According to PET-OMAD-S (machine-learned potential), BaSe3 (P-42_1m, tetragonal) has a G_VRH of 21.84 GPa, a modulus of elasticity (Hill average) of 54.11 GPa, an elastic constant C11 of 56.95 GPa, an elastic constant C12 of 34.26 GPa, an elastic constant C13 of 20.59 GPa and an elastic constant C33 of 49.93 GPa.

At the PBEsol level, SiGe (P-3m1) shows a G_VRH of 52.59 GPa, a modulus of elasticity (Hill average) of 129.7 GPa, an elastic constant C11 of 158.2 GPa, an elastic constant C12 of 50.63 GPa, an elastic constant C13 of 31.32 GPa and an elastic constant C33 of 186.3 GPa.

According to MACE-MPA-0 (machine-learned potential), RhNiAl2 (P4/mmm) has a G_VRH of 86.65 GPa, a modulus of elasticity (Hill average) of 224.3 GPa, an elastic constant C11 of 263.7 GPa, an elastic constant C12 of 142.9 GPa, an elastic constant C13 of 140.0 GPa and an elastic constant C33 of 265.2 GPa.

According to MACE-MPA-0 (machine-learned potential), Ru3Rh (Pm-3m, cubic) has a G_VRH of 204.2 GPa, a modulus of elasticity (Hill average) of 508.0 GPa, an ω_max(Γ) of the simulation cell of 156.9 cm^-1, an alloy formation energy referenced to the Fm-3m phases of rhodium and ruthenium of 4.325 meV atom⁻¹, a polycrystalline Poisson's ratio ν (Hill average) of 0.244 and a polycrystalline longitudinal elastic wave velocity vl of 7.088 km s⁻¹.

According to PET-OMAD-S (machine-learned potential), ordered PbTe0.75Se0.25 (Pm-3m, cubic) has a G_VRH of 20.59 GPa, a modulus of elasticity (Hill average) of 53.60 GPa, a polycrystalline Poisson's ratio ν (Hill average) of 0.301, a polycrystalline longitudinal elastic wave velocity vl of 2.957 km s⁻¹, a transverse elastic wave velocity in the polycrystal of 1.576 km s⁻¹ and a Debye temperature from elastic constants of 164.6 K.

At the PET-OMAD-S (machine-learned potential) level, ThCr2Si2-type ScCo2Si2 shows a G_VRH of 94.48 GPa, a modulus of elasticity (Hill average) of 237.3 GPa, an elastic constant C11 of 261.7 GPa, an elastic constant C12 of 111.9 GPa, an elastic constant C13 of 107.2 GPa and an elastic constant C33 of 284.4 GPa.

At the PET-OMAD-S (machine-learned potential) level, half-Heusler LiCdN shows a G_VRH of 30.30 GPa, a modulus of elasticity (Hill average) of 81.98 GPa, an elastic constant C11 of 193.6 GPa, an elastic constant C12 of 42.47 GPa, an elastic constant C44 of 14.63 GPa and a polycrystalline Poisson's ratio ν (Hill average) of 0.353.

At the PBEsol level, PdMgF6 (R-3) shows a G_VRH of 29.69 GPa, a modulus of elasticity (Hill average) of 69.62 GPa, an elastic constant C11 of 63.76 GPa, an elastic constant C12 of -0.10 GPa and an elastic constant C13 of 33.52 GPa.

At the PET-OMAD-S (machine-learned potential) level, trigonal LiNbO3 (under 16 GPa pressure) shows a G_VRH of 82.43 GPa, a modulus of elasticity (Hill average) of 212.8 GPa, an elastic constant C11 of 275.2 GPa, an elastic constant C12 of 116.2 GPa, an elastic constant C13 of 117.3 GPa and an elastic constant C33 of 270.8 GPa. Experiment gives LiNbO3 (R3c) at ambient pressure a shear modulus of 68 GPa, a Young's modulus of 170 GPa, a C12 of 55 GPa (single crystal, 298 K), a C13 of 75 GPa (single crystal, constant field) and a C33 of 245 GPa (single crystal). Experiment gives LiNbO3 (trigonal, R3c) at ambient pressure a C11 of 203 GPa (298 K).

According to PBEsol, Ag2InGaTe4 (I-4) has a G_VRH of 16.13 GPa, a modulus of elasticity (Hill average) of 43.40 GPa, an ω_max(Γ) of the simulation cell of 194.3 cm^-1, a mixing enthalpy with respect to I-42d AgInTe2 and I-42d AgGaTe2 of 1.619 meV atom⁻¹, a polycrystalline Poisson's ratio ν (Hill average) of 0.345 and a polycrystalline longitudinal elastic wave velocity vl of 3.367 km s⁻¹.

At the PBEsol level, ordered Ge0.25Si0.75 (Fmm2, orthorhombic) (under uniaxial strain of -1% in the [100] direction) shows a G_VRH of 42.46 GPa, a modulus of elasticity (Hill average) of 108.7 GPa, a strain energy Es of 1.070 meV atom⁻¹, a uniaxial stress (tension positive) of -1.625 GPa, a polycrystalline Poisson's ratio ν (Hill average) of 0.280 and a polycrystalline longitudinal elastic wave velocity vl of 6.796 km s⁻¹.

According to PET-OMAD-S (machine-learned potential), In3P2As (I-4m2, tetragonal) has a G_VRH of 29.12 GPa, a modulus of elasticity (Hill average) of 75.44 GPa, an elastic constant C11 of 107.6 GPa, an elastic constant C12 of 28.43 GPa, an elastic constant C13 of 48.88 GPa and an elastic constant C33 of 85.25 GPa.

According to PET-OMAD-S (machine-learned potential), 2H-AgGaO2 (P6_3/mmc, hexagonal) has a G_VRH of 45.59 GPa, a modulus of elasticity (Hill average) of 124.0 GPa, an elastic constant C11 of 232.7 GPa, an elastic constant C12 of 84.98 GPa, an elastic constant C13 of 77.97 GPa and an elastic constant C33 of 418.6 GPa.

At the PET-OMAD-S (machine-learned potential) level, ordered NaI0.5Br0.5 (P4/mmm, tetragonal) shows a G_VRH of 10.18 GPa, a modulus of elasticity (Hill average) of 25.66 GPa, an ω_max(Γ) of the simulation cell of 163.9 cm^-1, a mixing enthalpy with respect to Fm-3m NaI and Fm-3m NaBr of 19.25 meV atom⁻¹, a polycrystalline Poisson's ratio ν (Hill average) of 0.261 and a polycrystalline longitudinal elastic wave velocity vl of 2.983 km s⁻¹.

According to PBE, Na8S3O (Pm-3m, cubic) has a G_VRH of 16.34 GPa, a modulus of elasticity (Hill average) of 41.53 GPa, an ω_max(Γ) of the simulation cell of 263.5 cm^-1, a mixing enthalpy with respect to Fm-3m Na2O and Fm-3m Na2S of 44.95 meV atom⁻¹, a polycrystalline Poisson's ratio ν (Hill average) of 0.271 and a polycrystalline longitudinal elastic wave velocity vl of 5.197 km s⁻¹.

At the PBEsol level, α-BeSO4 (-2% biaxial strain parallel to (001)) shows a G_VRH of 34.67 GPa, a modulus of elasticity (Hill average) of 78.37 GPa, an elastic constant C11 of 82.90 GPa, an elastic constant C12 of -18.99 GPa and an elastic constant C13 of 29.32 GPa.

According to PBEsol, K2HCl (P4/mmm, tetragonal) has a G_VRH of 10.47 GPa, a modulus of elasticity (Hill average) of 26.23 GPa, an ω_max(Γ) of the simulation cell of 469.5 cm^-1, a mixing enthalpy with respect to Fm-3m KCl and Fm-3m KH of 32.34 meV atom⁻¹, a polycrystalline Poisson's ratio ν (Hill average) of 0.253 and a polycrystalline longitudinal elastic wave velocity vl of 4.270 km s⁻¹.

According to PBEsol, rock-salt CsF has a G_VRH of 10.65 GPa, a modulus of elasticity (Hill average) of 28.07 GPa, an elastic constant C11 of 48.77 GPa, an elastic constant C12 of 14.27 GPa and an elastic constant C44 of 7.63 GPa. Experimentally, it has a shear modulus of 9.61 GPa (NaCl structure, polycrystal, 298 K, Voigt-Reuss-Hill average of single-crystal constants, from single-crystal elastic constants), a Young's modulus of 25.41 GPa (NaCl structure, polycrystal, 298 K, Voigt-Reuss-Hill average of single-crystal constants, from single-crystal elastic constants), a C11 of 50.8 GPa (300 K), a C12 of 13.8 GPa (NaCl structure) and a C44 of 7.03 GPa (NaCl structure).

At the LDA level, SrSn3Te4 (Pm-3m, cubic) shows a G_VRH of 25.23 GPa, a modulus of elasticity (Hill average) of 64.52 GPa, an ω_max(Γ) of the simulation cell of 165.2 cm^-1, a polycrystalline Poisson's ratio ν (Hill average) of 0.279, a polycrystalline longitudinal elastic wave velocity vl of 3.615 km s⁻¹ and a transverse elastic wave velocity in the polycrystal of 2.003 km s⁻¹.

According to PBEsol, ZrTaC2 (P4/mmm, tetragonal) has a G_VRH of 207.9 GPa, a modulus of elasticity (Hill average) of 503.1 GPa, an ω_max(Γ) of the simulation cell of 643.2 cm^-1, a polycrystalline Poisson's ratio ν (Hill average) of 0.209, a polycrystalline longitudinal elastic wave velocity vl of 7.353 km s⁻¹ and a transverse elastic wave velocity in the polycrystal of 4.457 km s⁻¹.

At the PBEsol level, O3-NaRhO2 (R-3m, rhombohedral) (+1% biaxial strain parallel to (0001)) shows a G_VRH of 70.48 GPa, a modulus of elasticity (Hill average) of 177.4 GPa, an elastic constant C11 of 277.8 GPa, an elastic constant C12 of 82.90 GPa and an elastic constant C13 of 68.24 GPa.

At the PBEsol level, thiogallate-type CdAl2Se4 shows a G_VRH of 20.12 GPa, a modulus of elasticity (Hill average) of 51.01 GPa, an elastic constant C11 of 53.65 GPa, an elastic constant C12 of 23.56 GPa, an elastic constant C13 of 30.91 GPa and an elastic constant C33 of 52.27 GPa.

According to BLYP, AlB2N2P (P3m1, trigonal) has a G_VRH of 102.3 GPa, a modulus of elasticity (Hill average) of 257.8 GPa, an elastic constant C11 of 297.1 GPa, an elastic constant C12 of 150.8 GPa and an elastic constant C13 of 60.48 GPa.

At the PBEsol level, GaAlN2 (I-42d) shows a G_VRH of 112.4 GPa, a modulus of elasticity (Hill average) of 282.8 GPa, an elastic constant C11 of 278.6 GPa, an elastic constant C12 of 152.7 GPa and an elastic constant C13 of 152.7 GPa.